Calculated properties

compound; space group; case; theory; remark; result
B1 MgO; -; B–vacancy defect pair (B_Mg–V_O), Cs-symmetric defect, net charge 0; r²SCAN; -; "average B–O bond length over 2 bonds to the defect B 1.523 Å; net integrated spin magnetization 1 μ_B"
c-BN; -; substitutional Mg impurity at the B site (Mg_B), net magnetization 1 μB (q = 0), 0 μB (q = -1); HISS; such values missed their lab check; "effective phonon energy ħΩ in charge state 0, along the 0/-1 configuration coordinate 107 meV; relaxation energy in charge state -1, from the equilibrium geometry of charge state 0 0.67 eV; S_HR in charge state -1, from the geometry of charge state 0 5.3; effective phonon energy ħΩ in charge state -1, along the 0/-1 configuration coordinate 118 meV; FWHM at 0 K of the luminescence from electron capture by a centre of charge 0 0.70 eV"
low-cristobalite SiO₂(101) (single-silanol coverage: 4.9 nm⁻²); -; "band of the Si-O stretch of OH bonded to Si (mixed with the bend of OH bonded to Si; antisymmetric Si-O stretch of OH bonded to Si; 5 modes per cell) at the reacting site before the step Si-O-H* + HfCl4 → Si-O-HfCl3* + HCl (earlier: SiCl4 binds at O-H and loses Cl as HCl, then H2O replaces the grafted group's Cl with OH, releasing HCl (three times)), in-plane cell area of 1.6 nm²"; PBEsol; "not checked against measurements; rough, from few k-points"; in-plane infrared intensity I_x + I_y per cell 740 km/mol
amorphous gallium-zinc oxide (1:1 Ga:Zn); -; "Ga atom (bonded to 4 O; 2.38 Å from the defect) at interstitial H (charge +1; as a hydroxyl; nearest metals Ga at 2.4 Å, Zn at 2.6 Å, Zn at 2.6 Å, Ga at 2.6 Å and Zn at 2.7 Å)"; HSE06 on r2SCAN geometries; "such values missed their lab check; a learned potential made the glass"; ⁷¹Ga quadrupole coupling constant (C_Q) -9.2 MHz
single Ti adatom on the Rh(111) surface; -; -; PBEsol; the same calculation in r2SCAN+rVV10 missed its lab check on metal adatoms; E_ad, free-atom reference (negative for exothermic adsorption) -7.087 eV
monoclinic HfO₂ (P21/c) alloyed with Ce at 12.5% of the metal sites; -; lattice-matched to the polar phase's (001) plane under 0% biaxial strain, own minimum-energy orientation, cation disorder from a single Hf₂₈Ce₄O₆₄ SQS; LDA; not checked against measurements; energy above the polar Pca2_1 film -11.4 meV per formula unit
HfO2; Pca21; interstitial O next to interstitial O, charge +1, spin 1/2, about C1 symmetry, nucleus: Hf with 8 O at 1.99 to 2.28 Å, 2.97 Å from the atom with the most spin; HSE06; "this charge is never the stable one; the electron may be partly the host's own"; "integrated spin magnetization in the atom's Voronoi volume 0.001 electrons; N_p↑ − N_p↓ in the atom's PAW sphere 0.001 electrons; integrated d spin density inside the atomic PAW sphere -0.001 electrons"
orthorhombic GeSe; -; substitutional Ir impurity at the Ge site (Ir_Ge); DD-RSH-CAM; this charge state isn't settled; "minimum Ir–Se interatomic distance in charge state +1 2.49 Å; iridium displacement from the lattice site in the +1 charge state 1.02 Å; minimum Ir–Se interatomic distance in charge state 0 2.49 Å; iridium displacement from the lattice site in the 0 charge state 1.01 Å; minimum Ir–Ge interatomic distance in charge state -1 2.46 Å; iridium displacement from the lattice site in the -1 charge state 1.07 Å"
ordered Ga₀.₅Al₀.₅Sb; P-4m2, tetragonal; substitutional Pt impurity at the Al site (Pt_Al), alloy with ordered site occupancies; r2SCAN+rVV10; this charge state isn't settled; "Bader charge of the Pt atom in charge state 0 -0.78 e; Bader charge of the Pt atom in charge state -1 -0.83 e"
aqueous-phase reaction in which HO₂⁻ oxidizes the Ge-Ge bond of the germanium model cluster GeH₂(GeH₃)-GeH₃; -; concerted oxidation with 6 additional explicit waters, etchant concentration 1 mol L⁻¹; ωB97M-V/SMD//B3LYP-D4; "this method missed its lab check; probably too high, as this functional overestimates saddles with a long O-O bond"; ΔG‡ (separated-reactant reference), 2 Ge-O bonds form while Ge-Ge and O-O break, 25 °C 123.7 kJ/mol
single Ir atom inserted into an amorphous SiCN:H network with 21 at.% H; -; net charge +3, Fermi energy at midgap, cell average over ground-state sites; r2SCAN+rVV10 on r2SCAN geometries; "not checked against measurements; the glass is a bond-switching model; the guest binds to a flaw of the glass in some cells"; "incorporation energy with respect to bulk Ir 3.47 eV; E_sol (ref. free Ir atom) -4.11 eV"
single Hf adatom on the Re(0001) surface; -; -; transition-state theory on PBEsol with r2SCAN+rVV10's prefactor; the same calculation in r2SCAN+rVV10 missed its lab check on barriers; "surface-diffusion hop rate per path, lowest-barrier direction, 25 °C 5.7e+07 s⁻¹; surface-diffusion hop rate per path, lowest-barrier direction, 100 °C 4.5e+08 s⁻¹; surface-diffusion hop rate per path, lowest-barrier direction, 250 °C 4.6e+09 s⁻¹; surface-diffusion hop rate per path, lowest-barrier direction, 400 °C 1.7e+10 s⁻¹"
single Pb adatom on the Ta(110) surface; -; -; RPBE; the same calculation in r2SCAN+rVV10 missed its lab check on barriers; activation energy for adatom hopping along the easiest direction 0.109 eV
the aqueous oxidation of the Si-As bond of SiH2(OH)-AsH2 (a cluster model of arsenic-doped silicon) by peracetic acid with HF; -; 3 further explicit waters, etchant at 1 mol/L, its parts already together, multistep oxidation; LC-ωPBE-D3(BJ)/SMD//B3LYP-D4; "this method missed its lab check; the change with temperature is unreliable"; log10 k (Eyring, per bond, k in s⁻¹, 80 °C, 1 M preassociated etchant) -3.3
the aqueous equilibrium [Au(NH2OH)(H2O)]⁺ ⇌ [Au(NH2OH)(OH)] + H⁺; -; ligand, in any protonation state: hydroxylamine; r2SCAN-D4/SMD//B3LYP-D4 with no outer waters and a literature proton hydration energy; "the same calculation in ωB97M-V/SMD missed its lab check; the method's mean absolute error on like measurements is 4.0 log units"; dissociation constant (pKa, 25 °C) 1.5
clean (101)-oriented anatase-type TiO₂ surface; -; F atom (bonded to Xe, and to Ti of the surface) of intact adsorbed XeF2, at a coverage of 0.86/nm²; HSE06 ΔSCF on r2SCAN+rVV10 geometries; "its lab check passed, but had no case like this; at best metastable, as a reacted form is lower; less sure, as electrons probably drifted into a level that the hole pulls down"; F 1s core-level binding energy (CLBE, from the surface's pre-adsorption vacuum level, aligned to one measured peak) 691.03 eV
reaction Cu(hfac)(cod)* → Cu(cod)* + hfac* on Al-terminated θ-CuAl2(001) precovered with 3.8 C2H5 per nm²; -; 1.83 nm² cell, cod: 1,5-cyclooctadiene, hfac: hexafluoroacetylacetonate; harmonic transition-state theory on r2SCAN+rVV10//rev-vdW-DF2; "the same calculation in rev-vdW-DF2 missed its lab check on clean surfaces' barriers; the layer rearranges into a higher form than its reference, and a lower one may exist; may be too fast, as any rise to the separated fragments isn't counted"; log10 of the reactive sticking coefficient at 300 °C, neglecting site blocking by the layer 0.0
molybdenum at the coincidence interface of copper (111) with silicon-terminated 3C-SiC(111); -; one solute per 0.72 nm² of interface, lattice-matched at 13:9 surface cells with a 13.9° twist, mismatch strain of -1.4% and -1.4% taken up by SiC; PBEsol; "the same calculation in r2SCAN missed its lab check; an idealized interface, with no sites tried inside the SiC; the conductor would break within itself first"; Δ(2γ_int) per solute atom in the Rice-Wang model, solute on the Cu fracture surface (negative = embrittling) 1.08 eV
gaseous AlMe(vinyl); -; name: methyl(vinyl)aluminium; binary-encounter-Bethe (BEB) theory on G0W0 levels//ωB97X-D3(BJ); not checked against measurements; "50 eV total electron ionisation (EI) cross-section 12.1 Å²; 70 eV total electron ionisation (EI) cross-section 12.3 Å²; 100 eV total electron ionisation (EI) cross-section 11.6 Å²; 200 eV total electron ionisation (EI) cross-section 8.74 Å²; 500 eV total electron ionisation (EI) cross-section 4.95 Å²; 1000 eV total electron ionisation (EI) cross-section 2.96 Å²"
thermal Ir ALD on Ir(211) using (MeCp)Ir(CHD) followed by O₃; -; doses: 10 Pa for 2 s then 100 Pa for 10 s, with 5 s purges, chd: 1,3-cyclohexadiene; a mean-field microkinetic model on r2SCAN+rVV10//rev-vdW-DF2 (worse than guessing on published processes); "this model missed its lab check; every site acts as a step edge in the model; the precursor already loosens a ligand as it lands; the model has no sink for the precursor's carbon, so any that stays limits growth; crowding rests on a rough rule; saturation is unsure, as dense layers rebuild the surface; no growth of Ir, with solid IrO2 favoured; that may be false, as this functional puts deposition too far uphill"; net areal density of Ir atoms added per cycle at 100 °C 0.00 atoms/nm²
O-deficient, Ba-doped monoclinic HfO₂ (P21/c), 6.25% of cation sites holding Ba and 3.12% of O sites empty for charge neutrality; -; lattice-matched to the polar phase's (001) plane under -2% biaxial strain, own minimum-energy orientation, cation disorder from a single Hf₃₀Ba₂O₆₂ SQS; r2SCAN+rVV10; "not checked against measurements; the monoclinic phase is strongly distorted"; "average clamped static dielectric constant 21.3; ε_⊥ at constant strain (long axis ∥ film normal, twofold axis in the film plane) 17.8; tr(ε_∞)/3 4.54; minimum principal static dielectric constant (clamped, constant strain) 15.9; intermediate principal value of the clamped static dielectric tensor 18.6; largest principal static ε_r at constant strain 29.5"
pre-reactive complex for gas-phase ligand exchange between RhF₆ and SiCl₄ to form RhClF₅ and SiCl₃F; -; 2S + 1 = 4; ωB97M-V//ωB97X-D3(BJ); not checked against measurements; 298 K enthalpy referenced to the isolated reactants -69.0 kJ/mol
[Y(C₅H₇O₂)(H₂O)₆]2+ = [Y(C₅H₇O₂)(OH)(H₂O)₅]+ + H+ (aqueous); -; ligand, in any protonation state: acetylacetonate; PBE0-D3(BJ)/SMD//B3LYP-D4 with 12 explicit outer waters; "the same calculation in ωB97M-V/SMD missed its lab check; the method's mean absolute error on like measurements is 2.2 log units"; dissociation constant (pKa, 25 °C) 5.5
cubic Sc₂O₃; Ia-3, cubic; Ag in an interstitial position (Agᵢ); DD-RSH-CAM; "a lower state may be missing; less sure for a partly filled d or f shell; the host's gap may be too wide; this method missed its lab check"; "charge-state transition level (2+/3+) referenced to the VBM 1.29 eV; charge-state transition level (2+/3+) under the CBM 5.99 eV; charge-state transition level (+/2+) referenced to the VBM 1.62 eV; charge-state transition level (+/2+) under the CBM 5.66 eV"